Calculations on a surface Hf atom (bonded to 6 O, and to O of the adsorbate; 1.6 Å below the adsorbate-free surface's top heavy atom; one of 3 alike) beside intact adsorbed W(CO)6 on hydroxylated monoclinic HfO2(-111), with 2.3 terminal OH and 2.3 bridging OH per nm² (coverage 0.76 per nm²) with PBEsol ΔSCF on r2SCAN+rVV10 geometries (remark: its lab check passed, but had no case like this; its calibration, in a metal, may not carry over; a bond of the surface opens; less sure for a transition metal in a compound) yield a Hf 4f7/2 core-electron binding energy (CEBE) from the adsorbate-free substrate's vacuum level on a scale anchored to one measured line of 21.05 eV. With r2SCAN ΔSCF on r2SCAN+rVV10 geometries, we obtain for a Hf atom (in C12H16HfN; bonded to N and 10 C, and to O of the surface) of the adsorbed product of the step O-Hf(MeCp)2(OMe)* + NH3 → O-Hf(MeCp)2(NH2)* + MeOH (earlier: Hf(MeCp)2Me(OMe) binds at O-H and loses Me as CH4) on silanol-terminated SiO2 (α-cristobalite, (101) face) with 4.9 single ≡Si–OH sites per nm² (areal coverage of 0.61 per square nanometer) (remark: its lab check passed, but had no case like this; its calibration, in a metal, may not carry over; the product may have lower forms; less sure for a transition metal in a compound) a Hf 4f7/2 core-electron binding energy (CEBE) from the adsorbate-free substrate's vacuum level on a scale anchored to one measured line of 21.60 eV. With HSE06 ΔSCF on r2SCAN+rVV10 geometries, we obtain for a Hf atom (in C9H17HfN2; bonded to 2 N and 5 C, and to N of the surface) of the adsorbed product of the step N-H* + HfCp(NMe2)3 → N-Hf(C5H5)(NMe2)2* + HNMe2 on β-Si3N4 (0001) with surface densities of 6.0 nm⁻² for NH2 and 6.0 nm⁻² for NH (areal coverage of 0.67 per square nanometer) (remark: its lab check passed, but had no case like this; its calibration, in a metal, may not carry over; the product may have lower forms; less sure for a transition metal in a compound) a Hf 4f7/2 core-electron binding energy (CEBE) from the adsorbate-free substrate's vacuum level on a scale anchored to one measured line of 19.72 eV.